Q: What does DFT-r2SCAN give for an extra O atom in amorphous Ni60Nb40 (in one cell, at the most stable site, with nearby atoms Ni 2.03, Nb 2.07, Nb 2.14, Nb 2.15, Nb 2.15 Å away) (remark: a learned potential made the glass)?
A: The vibrational frequency of O in the fixed host (lowest of three modes) is 336 cm⁻¹, the vibrational frequency of O in the fixed host (middle of three modes) is 411 cm⁻¹ and the vibrational frequency of O in the fixed host (highest of three modes) is 575 cm⁻¹.